Formula & Space group & Case & Method & Remark & Electron work function [eV] & expt. \\
\hline
Mg4Ag3Ge & R-3m & (11-20) surface, 7.0 Å film & DFT-PBEsol & - & 3.96 & - \\
half-Heusler ZrNiBi (110) surface & - & 11.0 Å film & SCAN+rVV10 & - & 4.20 & - \\
YGa4 & Imma & (100) surface, 4.4 Å film & DFT (r2SCAN) & - & 3.76 & - \\
Co-Ni-Cu compound CoNi3Cu2 & Pmn21, no. 31 & (100) face, 7.4 Å film & DFT (r2SCAN) & - & 4.34 & - \\
Pt-Ag compound Pt2Ag3 & - & (110) film, about 9 Å thick ({210} on the underlying cubic axes), with Au for the outermost Ag & rev-vdW-DF2 & - & 5.34 & - \\
ordered CuS0.5Te0.5 (110) surface & I-42d, no. 122 & 7.7 Å film & r2SCAN+D4 & - & 5.42 & - \\
D024 TiNi3 (0001) surface & - & 14.4 Å film & DFT (r2SCAN) & - & 5.07 & - \\
yttrium indium selenide Y4InSe3 & I4/mmm, no. 139 & (100) face, 8.7 Å film & DFT-PBEsol & - & 3.32 & - \\
Pt2PdIn4 & - & (10-11) film, about 7 Å thick (on the ordered crystal's own axes), with Al for the outermost In & WC & - & 4.51 & - \\
scandium osmium germanide ScOsGe & P-62m, no. 189 & (10-10) face, 12.0 Å film & mBEEF & doubtful: the k-mesh, or the interpolation on it, may be too coarse & 4.20 & - \\
Y-Ti-Co compound YTi2Co3 & P4/mmm, no. 123 & (110) face, 8.4 Å film & BEEF-vdW & - & 3.77 & - \\
Sc-Fe-Zn compound Sc4FeZn3 & P4/mmm, no. 123 & (110) face, 4.5 Å film & DFT-PBEsol & - & 3.38 & - \\
La-Zr-Ir compound LaZr2Ir2 & I4/mmm, no. 139 & (100) face, 6.8 Å film & r2SCAN+SOC & - & 3.65 & - \\
Ru-In compound RuIn3 & P42/mnm, no. 136 & (100) face, 7.0 Å film & DFT (r2SCAN) & doubtful & 4.05 & - \\
CoPtNiSi3 & R3m & (11-20) surface, 3.7 Å film & r2SCAN+rVV10 & doubtful: the cells may differ in a second way, such as a distortion that only some of them made, so their differences needn't come from the stated change & 4.90 & - \\
Au-Ag-In compound Au6AgIn2 & - & (100) film, about 9 Å thick & DFT-PBEsol & - & 4.53 & - \\
Au-Ag-In compound AuAg4In & Cmmm, no. 65 & (010) face, 12.5 Å film & r2SCAN+D3(BJ)+SOC & doubtful & 4.21 & - \\
Mo-Pd compound MoPd5 & P-62m, no. 189 & (10-10) face, 4.1 Å film & DFT (r2SCAN) & - & 4.90 & - \\
Ir2RhAl8 & Immm & (001) surface, 5.7 Å film & DFT (r2SCAN) & - & 4.69 & - \\
Ta-W compound Ta2W & I4/mmm, no. 139 & (001) face, 14.6 Å film & WC & - & 4.07 & - \\
PtHg & P4/mmm & (110) surface, 4.2 Å film & hybrid DFT (HSE06) & - & 4.89 & - \\
ordered HfPtS1.5Se2.5 & - & sulfur-site bromine (site 1 of 3) in a sheet, 1 in 9 & DFT (r2SCAN) & - & 5.19 & - \\
Mn2As & F-43m & (110) surface, 9.7 Å film & DFT (LDA) & doubtful & 4.73 & - \\
Ba-Mg-Sn compound Ba2Mg6Sn3 & P-62m, no. 189 & (10-10) face, 15.1 Å film & HISS & - & 3.03 & - \\
Ti-W-Ni compound Ti2WNi & P4/mmm, no. 123 & (110) face, 4.4 Å film & hybrid DFT (HSE06) & - & 4.30 & - \\
gold indium antimonide AuInSb & F-43m, no. 216 & (110) face, 9.4 Å film & DFT-PBEsol & - & 4.33 & - \\
Hf-Cu-Zn compound HfCuZn & P-6m2, no. 187 & (11-20) face, 12.8 Å film & DFT (LDA) & - & 4.68 & - \\
palladium nickel nitride Pd2Ni6N & Fm-3m, no. 225 & (111) face, 16.9 Å film & DFT-PBEsol & - & 5.29 & - \\
Au2Cu8Ge & - & (100) film, about 13 Å thick (on the ordered crystal's own axes), with Hg for the outermost Au & DFT (LDA) & - & 4.89 & - \\
ytterbium hexaboride (110) surface & Pm-3m, no. 221 & 8.7 Å film & N12-SX & - & 5.01 & YbB6 (Pm-3m): work function = 3.13 eV (Richardson constant 2.5 A/cm2K2) \\
strontium aluminum hydride SrAl2H2 & P-3m1, no. 164 & (11-20) face, 13.5 Å film & hybrid DFT (HSE06) & - & 3.81 & - \\
Zr-Ti-Sn compound ZrTiSn & I4/mmm, no. 139 & (100) face, 7.9 Å film & DFT (r2SCAN) & doubtful & 4.06 & - \\